The band of the Si-O stretch of OH bonded to Hf and Si (mixed with the bend of OH bonded to Si; motion of the slab's own bonds; one mode per cell) at the reacting site after the step O-HfCl3* + Me2NNH2 → O-HfCl2(NHNMe2)* + HCl (earlier: HfCl4 binds at O-H and loses Cl as HCl) on α-cristobalite SiO2(101) with a single-silanol density of 4.9 nm⁻² (in-plane cell area of 1.6 nm²) was studied in r²SCAN+rVV10 (remark: such values missed their lab check in r2SCAN+rVV10; the product may have lower forms), where its harmonic wavenumber equals 851 cm-1.

The band of the antisymmetric Ru-O stretch of O bonded to In and three Ru (2 modes per cell) at the reacting site after the step InMe3 → InMe2* + Me* on Ru(0001), with a quarter layer of O in hcp hollows (2×2) (in-plane cell area of 1.0 nm²) was studied in rev-vdW-DF2 (remark: such values missed their lab check in r2SCAN+rVV10; the product may have lower forms), where its harmonic wavenumber (intensity-weighted mean) equals 367 cm-1.

Within r²SCAN+rVV10, a loss peak (mostly the O-H stretch of weakly hydrogen-bonded OH bonded to Al) in the infrared difference spectrum (after less before, reacting groups only, field normal to the surface, 20 cm-1 line width) of the step O-H* + MoO2Cl2 → O-MoO2Cl* + HCl on AlN(10-10) with all Al on-top sites singly occupied by OH and all N on-top sites by H (in-plane cell area of 0.9 nm²) (remark: the product may have lower forms) is found to have a harmonic wavenumber of 3752 cm-1.

Mg on Ga's site next to O on P's site in zinc-blende GaP (F-43m) (charge -2, Cs symmetry, local vibrational mode: the 3rd highest of 4, mostly of atoms other than the defect's O and Mg, in a phonon gap) was studied in r2SCAN meta-GGA (remark: its lab check passed, but had no case like this; less sure, as it changed much with one k-point), where its harmonic wavenumber equals 317 cm-1 and its harmonic wavenumber (²⁶Mg in place of ²⁴Mg at the defect's Mg) equals 316 cm-1.

The band of the antisymmetric C-H stretch of CH3 bonded to Si (6 modes per cell) at the reacting site after the step SiMe3(NMe2) → SiMe3* + NMe2* on clean Cu(100) (in-plane cell area of 1.0 nm²) was studied in rev-vdW-DF2 (remark: such values missed their lab check in r2SCAN+rVV10; the product may have lower forms), where its harmonic wavenumber (intensity-weighted mean) equals 2974 cm-1.

Within r²SCAN+rVV10, the band of the antisymmetric deformation of CH3 bonded to Ir (mixed with the antisymmetric deformation of CH3 bonded to Ga; 2 modes per cell) at the reacting site after the step GaMe3 → GaMe2* + Me* on bare Ir(111) (1.0 nm² cell) (remark: such values missed their lab check in r2SCAN+rVV10; the product may have lower forms) is found to have a harmonic wavenumber (intensity-weighted mean) of 1430 cm-1 and a harmonic wavenumber with D in place of H of 1040 cm-1.

C on O's site next to Mg on Hf's site in HfO2 (Pca21) (charge +4, at a 4-fold site of O, C1 symmetry, local vibrational mode: the 4th highest of 4) was studied in r2SCAN meta-GGA (remark: its lab check passed, but had no case like this), where its harmonic wavenumber equals 852 cm-1 and its harmonic wavenumber (¹³C in place of ¹²C at the defect's C) equals 826 cm-1.

The band of the O-H stretch of OH bonded to Mo and two Zr (one mode per cell) at the reacting site after the step O-H* + MoO2Cl2 → O-MoO2Cl* + HCl on hydroxylated monoclinic ZrO2(001) slab carrying 7.5 bridging OH groups per square nanometer (in-plane cell area of 1.1 nm²) was studied in r²SCAN+rVV10 (remark: such values missed their lab check in r2SCAN+rVV10; the product may have lower forms), where its harmonic wavenumber equals 3755 cm-1, its anharmonic wavenumber (Morse estimate) equals 3567 cm-1 and its harmonic wavenumber with D in place of H equals 2733 cm-1.